First-principles data

[DFT (LDA)] monoclinic SnGe7Se8 (space group Cm), +0.8% biaxial strain in the (001) plane: calculated minimum vertical band gap = 0.785 eV
[GW (G0W0 from PBE)] TaVO5 (space group Cm), on the lattice of TaNbO5: calculated minimum vertical band gap = 3.421 eV
[DFT (LDA)] rock salt GeTe (space group Fm-3m) (remark: doubtful: the gap is so narrow that the bands may be crossed or inverted): calculated minimum vertical band gap = 0.139 eV
[HSEsol] monoclinic SnSSe (space group C2/m): calculated minimum vertical band gap = 1.657 eV